Calculated properties

Within binary-encounter-Bethe (BEB) theory on G0W0 levels//ωB97X-D3(BJ), gaseous PHF2 (name: difluorophosphine) (remark: not checked against measurements) is found to have a total electron-impact ionization cross section at 12 eV of 0.0987 Å², a total electron-impact ionization cross section at 15 eV of 0.398 Å², a total electron-impact ionization cross section at 20 eV of 1.24 Å², a total electron-impact ionization cross section at 30 eV of 3.01 Å², a total electron-impact ionization cross section at 50 eV of 4.75 Å² and a total electron-impact ionization cross section at 70 eV of 5.38 Å².
gaseous SiN (name: silicon mononitride) was studied in binary-encounter-Bethe (BEB) theory on Hartree-Fock orbitals with an ωB97M-V threshold (remark: not checked against measurements), where its total electron-impact ionization cross section at 12 eV equals 0.340 Å².
gaseous V(CF3)Cl3 (name: trichloro(trifluoromethyl)vanadium) was studied in binary-encounter-Bethe (BEB) theory on G0W0 levels//ωB97X-D3(BJ) (remark: not checked against measurements), where its total electron-impact ionization cross section at 12 eV equals 0.0652 Å², its total electron-impact ionization cross section at 15 eV equals 1.45 Å², its total electron-impact ionization cross section at 20 eV equals 5.09 Å², its total electron-impact ionization cross section at 30 eV equals 10.8 Å², its total electron-impact ionization cross section at 50 eV equals 16.0 Å² and its total electron-impact ionization cross section at 70 eV equals 17.5 Å².
gaseous GaH2(OSiMe3) (name: dihydrido(trimethylsiloxo)gallium) was studied in binary-encounter-Bethe (BEB) theory on G0W0 levels//ωB97X-D3(BJ) (remark: not checked against measurements), where its total electron-impact ionization cross section at 12 eV equals 0.430 Å², its total electron-impact ionization cross section at 15 eV equals 2.25 Å², its total electron-impact ionization cross section at 20 eV equals 6.62 Å², its total electron-impact ionization cross section at 30 eV equals 12.6 Å², its total electron-impact ionization cross section at 50 eV equals 17.4 Å² and its total electron-impact ionization cross section at 70 eV equals 18.4 Å².
Within binary-encounter-Bethe (BEB) theory on G0W0 levels//ωB97X-D3(BJ), gaseous Nb(NtBu)F3 (name: (tert-butylimido)trifluoroniobium) (remark: not checked against measurements) is found to have a total electron-impact ionization cross section at 12 eV of 0.313 Å², a total electron-impact ionization cross section at 15 eV of 1.52 Å², a total electron-impact ionization cross section at 20 eV of 5.75 Å², a total electron-impact ionization cross section at 30 eV of 12.4 Å², a total electron-impact ionization cross section at 50 eV of 18.4 Å² and a total electron-impact ionization cross section at 70 eV of 20.3 Å².
Within binary-encounter-Bethe (BEB) theory on G0W0 levels//ωB97X-D3(BJ), gaseous MoO2Cl(OH) (name: chloro(hydroxo)dioxomolybdenum) (remark: not checked against measurements) is found to have a total electron-impact ionization cross section at 12 eV of 6.15e-05 Å², a total electron-impact ionization cross section at 15 eV of 0.939 Å², a total electron-impact ionization cross section at 20 eV of 3.56 Å², a total electron-impact ionization cross section at 30 eV of 7.37 Å², a total electron-impact ionization cross section at 50 eV of 10.9 Å² and a total electron-impact ionization cross section at 70 eV of 12.0 Å².
Within binary-encounter-Bethe (BEB) theory on G0W0 levels//ωB97X-D3(BJ), gaseous CFCl2I (name: dichlorofluoroiodomethane) (remark: not checked against measurements) is found to have a total electron-impact ionization cross section at 12 eV of 0.575 Å², a total electron-impact ionization cross section at 15 eV of 2.46 Å², a total electron-impact ionization cross section at 20 eV of 5.66 Å², a total electron-impact ionization cross section at 30 eV of 10.1 Å², a total electron-impact ionization cross section at 50 eV of 13.6 Å² and a total electron-impact ionization cross section at 70 eV of 14.3 Å².
gaseous SbOBr2 (name: dibromooxoantimony) was studied in binary-encounter-Bethe (BEB) theory on G0W0 levels//ωB97X-D3(BJ) (remark: not checked against measurements), where its total electron-impact ionization cross section at 12 eV equals 0.580 Å², its total electron-impact ionization cross section at 15 eV equals 2.82 Å², its total electron-impact ionization cross section at 20 eV equals 6.31 Å², its total electron-impact ionization cross section at 30 eV equals 10.6 Å², its total electron-impact ionization cross section at 50 eV equals 13.7 Å² and its total electron-impact ionization cross section at 70 eV equals 14.0 Å².
Within binary-encounter-Bethe (BEB) theory on G0W0 levels//ωB97X-D3(BJ), gaseous WO3 (name: tungsten trioxide) (remark: not checked against measurements) is found to have a total electron-impact ionization cross section at 12 eV of 0.0780 Å², a total electron-impact ionization cross section at 15 eV of 0.923 Å², a total electron-impact ionization cross section at 20 eV of 2.99 Å², a total electron-impact ionization cross section at 30 eV of 5.78 Å², a total electron-impact ionization cross section at 50 eV of 8.37 Å² and a total electron-impact ionization cross section at 70 eV of 9.24 Å².
Within binary-encounter-Bethe (BEB) theory on G0W0 levels//ωB97X-D3(BJ), gaseous AlCl3(PH3) (name: trichloro(phosphine)aluminium) (remark: not checked against measurements) is found to have a total electron-impact ionization cross section at 12 eV of 0.225 Å², a total electron-impact ionization cross section at 15 eV of 2.63 Å², a total electron-impact ionization cross section at 20 eV of 7.16 Å², a total electron-impact ionization cross section at 30 eV of 13.1 Å², a total electron-impact ionization cross section at 50 eV of 17.3 Å² and a total electron-impact ionization cross section at 70 eV of 17.7 Å².
Within binary-encounter-Bethe (BEB) theory on G0W0 levels//ωB97X-D3(BJ), gaseous SiEtCl3 (name: trichloro(ethyl)silane) (remark: not checked against measurements) is found to have a total electron-impact ionization cross section at 12 eV of 0.0774 Å², a total electron-impact ionization cross section at 15 eV of 1.99 Å², a total electron-impact ionization cross section at 20 eV of 6.53 Å², a total electron-impact ionization cross section at 30 eV of 12.8 Å², a total electron-impact ionization cross section at 50 eV of 17.8 Å² and a total electron-impact ionization cross section at 70 eV of 18.6 Å².
Within binary-encounter-Bethe (BEB) theory on G0W0 levels//ωB97X-D3(BJ), gaseous TeO2F (name: fluorodioxotellurium) (remark: not checked against measurements) is found to have a total electron-impact ionization cross section at 12 eV of 0.0534 Å², a total electron-impact ionization cross section at 15 eV of 0.632 Å², a total electron-impact ionization cross section at 20 eV of 2.18 Å², a total electron-impact ionization cross section at 30 eV of 4.70 Å², a total electron-impact ionization cross section at 50 eV of 7.17 Å² and a total electron-impact ionization cross section at 70 eV of 8.00 Å².
Within binary-encounter-Bethe (BEB) theory on G0W0 levels//ωB97X-D3(BJ), gaseous YHCl2 (name: dichlorohydridoyttrium) (remark: not checked against measurements) is found to have a total electron-impact ionization cross section at 12 eV of 0.355 Å², a total electron-impact ionization cross section at 15 eV of 2.54 Å², a total electron-impact ionization cross section at 20 eV of 5.65 Å², a total electron-impact ionization cross section at 30 eV of 9.23 Å², a total electron-impact ionization cross section at 50 eV of 11.8 Å² and a total electron-impact ionization cross section at 70 eV of 12.1 Å².
gaseous RhOF (name: fluorooxorhodium) was studied in binary-encounter-Bethe (BEB) theory on G0W0 levels//ωB97X-D3(BJ) (remark: not checked against measurements), where its total electron-impact ionization cross section at 12 eV equals 0.155 Å², its total electron-impact ionization cross section at 15 eV equals 0.966 Å², its total electron-impact ionization cross section at 20 eV equals 2.72 Å², its total electron-impact ionization cross section at 30 eV equals 5.17 Å², its total electron-impact ionization cross section at 50 eV equals 7.45 Å² and its total electron-impact ionization cross section at 70 eV equals 8.24 Å².
Within binary-encounter-Bethe (BEB) theory on G0W0 levels//ωB97X-D3(BJ), gaseous SO2I2 (name: diiododioxosulfur) (remark: not checked against measurements) is found to have a total electron-impact ionization cross section at 12 eV of 0.866 Å², a total electron-impact ionization cross section at 15 eV of 3.19 Å², a total electron-impact ionization cross section at 20 eV of 6.76 Å², a total electron-impact ionization cross section at 30 eV of 11.6 Å², a total electron-impact ionization cross section at 50 eV of 15.1 Å² and a total electron-impact ionization cross section at 70 eV of 15.6 Å².
Within binary-encounter-Bethe (BEB) theory on G0W0 levels//ωB97X-D3(BJ), gaseous SnCl2I2 (name: dichlorodiiodotin) (remark: not checked against measurements) is found to have a total electron-impact ionization cross section at 12 eV of 1.06 Å², a total electron-impact ionization cross section at 15 eV of 4.69 Å², a total electron-impact ionization cross section at 20 eV of 10.2 Å², a total electron-impact ionization cross section at 30 eV of 16.6 Å², a total electron-impact ionization cross section at 50 eV of 20.6 Å² and a total electron-impact ionization cross section at 70 eV of 20.6 Å².